Calculated properties

crystal, symmetry, system, method, remark, result
fluorinated monoclinic HfO2(-111) with a surface F density of 18.3 × 10¹⁴ cm⁻², -, "surface F atom (bonded to Hf; 0.5 Å below the adsorbate-free surface's top heavy atom) beside intact adsorbed iPrOH, surface coverage 0.76 nm⁻²", r²SCAN on r²SCAN+rVV10 geometries, "the surface is metastable, as it has a lower form; a bond of the surface opens", "Bader charge of F (ground state) -0.68 e; Bader charge of F (with the core hole, counting its charge) 0.05 e"
tetragonal (P42/nmc) ZrO2, -, "clamped to the polar phase's (001) plane at 0% biaxial strain, in its own lowest orientation", r2SCAN, not checked against measurements, shortest edge of the pseudocubic cell 5.072 Å; middle edge of the pseudocubic cell 5.091 Å; longest edge of the pseudocubic cell 5.286 Å
BH2F* → BHF* + H* on Rh(211), -, -, harmonic transition-state theory on optB88-vdW//rev-vdW-DF2, the same calculation in rev-vdW-DF2 missed its lab check on barriers; further bonds break past the saddle, log10 of the forward rate constant in s⁻¹ (200 °C) 9.4; log10 of the forward rate constant in s⁻¹ (300 °C) 10.2; log10 of the forward rate constant in s⁻¹ (400 °C) 10.9; log10 of the reaction probability per collision from the gas (300 °C) 0.0
gas-phase reaction MnCp(CO)2(thf) → MnCp(CO)2 + THF, -, thf: tetrahydrofuran, a collision-limit estimate on PBE0-D3(BJ), not checked against measurements; a ground state's spin is unsure; at the collision or kT/h limit, log10 of an upper bound on the high-pressure rate constant in s⁻¹ (200 °C) 13.0; log10 of an upper bound on the high-pressure rate constant in s⁻¹ (300 °C) 13.1; log10 of an upper bound on the high-pressure rate constant in s⁻¹ (400 °C) 13.1
gas-phase reaction B(CF3)3 → B(CF3)2 + CF3, -, -, ωB97M(2)//PBE0-D3(BJ), not checked against measurements, bond dissociation enthalpy at 298 K 425.1 kJ/mol
an interstitial O2 molecule in amorphous In-Ga-Zn oxide (In:Ga:Zn = 1:2:1), -, "at a site beside a void where it rests at charge 0 as a triplet O2 molecule, with O bonded to no metal, and O bonded to no metal", HISS, "a learned potential made the glass; not checked against measurements, and a related check on crystals missed; one site in one model", transition level below conduction band (0/-2) 0.92 eV; transition level below conduction band (0/-1) 1.15 eV; transition level below conduction band (-1/-2) 0.69 eV
Al2O3 (aluminum oxide), -, "recoiling O atom, corundum-type, single 56.3 eV recoil event in a cell of 190 atoms at 0 K, primary knock-on atom bonded to 4 Al, launched ~3° off [10-10] and 39° off the vector to a bonded neighbour, aimed to miss the O atom 2.9 Å ahead by 0.2 Å", r²SCAN molecular dynamics, -, distance of the struck atom from its site (at 2.59 fs) 0.67 Å; distance of the struck atom from its site (at 3.91 fs) 0.98 Å; distance of the struck atom from its site (at 5.78 fs) 1.40 Å; distance of the struck atom from its site (at 8.32 fs) 1.92 Å; distance of the struck atom from its site (at 12.29 fs) 2.56 Å; distance of the struck atom from its site (at 18.98 fs) 3.31 Å
interstitial O atom in the subsurface layers of the Al/Ni-terminated NiAl(110) slab, -, "most favorable subsurface site in the 2.15–4.3 Å depth range for the most weakly adsorbed atom at a coverage of 5.7 O atoms per nm² (4 per supercell), the rest left on the surface", rev-vdW-DF2, "this method missed its lab check on pure metals; reference state: metastable, as a structure with another adatom moved lies lower", energy relative to O on the surface 2.10 eV
alpha-quartz SiO2, P3221, "B on Si's site next to Ge on Si's site, charge 0, spin 1/2, about C1 symmetry, nucleus: Si with 4 O at 1.61 to 1.62 Å, 3.33 Å from the atom with the most spin", HSE06, the isotropic part lacks core polarization, principal ²⁹Si hyperfine value (smallest in size) 0.46 MHz; principal ²⁹Si hyperfine value (middle in size) 0.47 MHz; principal ²⁹Si hyperfine value (largest in size) -0.69 MHz
Ta_Sc at the Σ5 (210)[001] STGB in L1₂ Al3Sc, -, one impurity atom per 1.12 nm², RPBE, not checked against measurements, segregation energy from a substitutional site in bulk Al3Sc (negative if bound) (most stable site) -0.14 eV
the gas-phase dissociative electron attachment e⁻ + Cp → C5H4 (SMILES [C]1C=CC=C1) + H⁻, -, parent molecule: cyclopentadienyl radical, ωB97M-V//ωB97X-D3(BJ), not checked against measurements, thermochemical threshold energy at 0 K 4.08 eV
gas-phase dissociation ZrCl3(StBu) → ZrCl2(StBu) + Cl, -, -, PBE0-D3(BJ)//ωB97X-D3(BJ), not checked against measurements, bond dissociation energy at 0 K 4.97 eV
ZrCl4 adsorbed on bare Ti(0001), -, "coverage 0.84 per nm², intact", rev-vdW-DF2, "the program warned about an electronic state; partly dissociated, with a bond stretched by over 18%; may include a change of the slab's magnetic state; at best metastable, as a reacted form is lower in r2SCAN+rVV10", shortest bond from adsorbate Zr to surface Ti 2.52 Å
amorphous oxide of In and Ga in the atomic ratio 2:1, -, "O atom (bonded to 4 In; 2.40 Å from the defect) at interstitial H (charge +1; as a hydroxyl; nearest metals In at 2.5 Å, In at 2.6 Å, Ga at 2.6 Å, In at 2.6 Å and In at 2.7 Å)", r2SCAN, "not checked against measurements; a learned potential made the glass; without the cell's charged background, about 0.2 eV higher per unit of positive charge; with the core hole its sign may differ", initial-state O 1s binding-energy shift (relative to its element's mean in the defect-free film) -0.30 eV; initial-state O 1s binding-energy shift (relative to the same atom without the defect) 0.28 eV
otherwise H-terminated Si(001)-2×1, -, "band of the bend of H bonded to Ge and Si (the higher in wavenumber of 2 such; one mode per cell) at the reacting site after the step Cl* + H* → HCl(g) (with both atoms from the first of two neighbouring top atoms that aren't dimerised (SiH-Cl and GeH-H); each site atom also has an outer H), simulation cell of 2.4 nm²", r²SCAN+rVV10, the product may have lower forms, share of the named motion in the band 75 %
"HCHO adsorbate on a clean NiSi(010) substrate, space group Pnma (No. 62, standard setting), b shortest", -, "adsorbed as the whole molecule, 0.89 per square nanometre", r²SCAN+rVV10, "the thin slab distorts; the surface is metastable, as it has a lower form", shortest bond from adsorbate C to surface Si 1.96 Å; shortest bond from adsorbate O to surface Si 1.66 Å; largest change in C-O bond length on adsorption 0.239 Å; largest change in C-H bond length on adsorption -0.015 Å
reaction Ru(acac)* → Ru* + acac* on Ru(10-15), -, acac: acetylacetonate, rev-vdW-DF2, this method missed its lab check, activation barrier from the adsorbed reactant 0.53 eV
removal of one fluorine atom from an isolated HfF4(AsH3) molecule to leave HfF3(AsH3), -, -, ωB97M-V//ωB97X-D3(BJ), not checked against measurements, bond dissociation energy at 0 K 7.01 eV
zinc-blende GaAs, -, "substitutional Sb on the Ga site (Sb_Ga), [defect] = 1×10²⁰ cm⁻³, q = +2, ignoring scattering from mobile carriers", r²SCAN + T-matrix and Boltzmann transport, this method missed its lab check on dopants that give free carriers; the defect's scattering is probably a little low; the change in the bonds probably reaches beyond the atoms calculated, lattice thermal conductivity at 300 K (free paths limited by boundaries to 20 nm) 6.07 W/(m K); lattice thermal conductivity at 300 K (free paths limited by boundaries to 100 nm) 12.9 W/(m K); lattice thermal conductivity at 300 K (free paths limited by boundaries to 1000 nm) 23.5 W/(m K)
N-for-C substitution in a monoclinic HfO2(001) stack with Ti3AlC(001) electrodes on both sides, -, "within the electrode, d = 2.1 Å from interface 1, site with 6 Ti bonds, 7.5×10¹³ cm^-2", LAK, one site in one model; not checked against measurements, formation energy at the electrode's Fermi level (against N2 molecules and graphite) -1.96 eV
fcc Cu(001) / Si-terminated fluorite CoSi2(001) junction, -, "layers bottom-up, 9:4 surface cells, max. strain 0.5%, close-packed directions parallel", PBEsol, the same calculation in r2SCAN missed its lab check; an idealized interface; a lower structure may exist, work of adhesion (between the lower Cu and the upper CoSi2) 2.75 J/m²
the reaction Mo(CH3NCH2)(N(CH3)2)* → Mo(N(CH3)2)* + CH3NCH2* on Si-terminated tetragonal MoSi2(112), -, -, rev-vdW-DF2, -, Mo-N distance in the transition state (breaking bond) 2.71 Å; magnitude of the transition state's imaginary frequency (rigid slab) 105 cm-1; net Bader charge on the adsorbate in the transition state -0.21 e; zero-point correction to the forward barrier -0.06 eV
Cu, No. 225, "solute Ag on the (111) surface, unreconstructed stepped (332) surface, 11.7 Å wide terraces, close-packed B steps with triangular microfacets, one first-layer Cu at the step bottom replaced by Ag every 7.6 Å along the step", PBEsol, converged only to about 0.04 eV, change in the work function from the clean surface's 0.05 eV
Mo(NH3)I adsorbed on Mo/N-terminated β-Mo2N(001), -, -, optB88-vdW//rev-vdW-DF2, the same calculation in rev-vdW-DF2 missed its lab check, "formation energy (against Mo(s), HI(g), NH3(g) and H2(g)) -1.95 eV"